Simulation summary

gaseous CrCl2, name: chromium dichloride by ωB97M-V//ωB97X-D3(BJ) -> Cr 3d contribution to the hole orbital after ionisation without geometry relaxation 62 %, Cr 4s contribution to the hole orbital after ionisation without geometry relaxation 17 %, Cl 3p contribution to the hole orbital after ionisation without geometry relaxation 16 %, rms radius of the hole orbital for vertical ionization 1.3 Å
gaseous Cr(acac)2, name: bis(acetylacetonato)chromium by ωB97M-V//ωB97X-D3(BJ) -> Cr 3d contribution to the hole orbital after ionisation without geometry relaxation 57 %, O 2p contribution to the hole orbital after ionisation without geometry relaxation 25 %, C 2p contribution to the hole orbital after ionisation without geometry relaxation 15 %, rms radius of the hole orbital for vertical ionization 1.9 Å
gaseous CrH2, name: chromium dihydride by ωB97M-V//ωB97X-D3(BJ) (remark: spin-contaminated) -> Cr 3d contribution to the hole orbital after ionisation without geometry relaxation 57 %, Cr 4s contribution to the hole orbital after ionisation without geometry relaxation 28 %, H 1s contribution to the hole orbital after ionisation without geometry relaxation 12 %, rms radius of the hole orbital for vertical ionization 1.3 Å
gaseous CrCl4, name: chromium tetrachloride by ωB97M-V//ωB97X-D3(BJ) -> Cr 3d contribution to the hole orbital after ionisation without geometry relaxation 51 %, Cl 3p contribution to the hole orbital after ionisation without geometry relaxation 45 %, rms radius of the hole orbital for vertical ionization 1.6 Å
gaseous CrOF2, name: difluorooxochromium by ωB97M-V//ωB97X-D3(BJ) -> Cr 3d contribution to the hole orbital after ionisation without geometry relaxation 73 %, F 2p contribution to the hole orbital after ionisation without geometry relaxation 9 %, Cr 4s contribution to the hole orbital after ionisation without geometry relaxation 7 %, O 2p contribution to the hole orbital after ionisation without geometry relaxation 7 %, fraction of the vertically ionized orbital outside the occupied free-atom shells 5 %, rms radius of the hole orbital for vertical ionization 1.1 Å
gaseous Cr(CO)3, name: tricarbonylchromium by ωB97M-V//ωB97X-D3(BJ) (remark: a ground state's spin is unsure) -> Cr 3d contribution to the hole orbital after ionisation without geometry relaxation 49 %, C 2p contribution to the hole orbital after ionisation without geometry relaxation 28 %, O 2p contribution to the hole orbital after ionisation without geometry relaxation 20 %, rms radius of the hole orbital for vertical ionization 1.9 Å